DFT results

A surface Ru atom (bonded to 9 Ru, and to Si of the adsorbate; level with the adsorbate-free surface's top heavy atom) beside reacted SiMe3(OEt) (split into C4H11OSi (on Ru) and CH3 (on Ru)) on uncovered (0001) face of ruthenium (coverage = 0.99/nm2) was studied in r2SCAN on r2SCAN+rVV10 geometries (remark: other products may be lower), where its ground-state QTAIM charge of Ru equals -0.33 e and its Bader charge of Ru with the core hole (hole charge included) equals -0.61 e.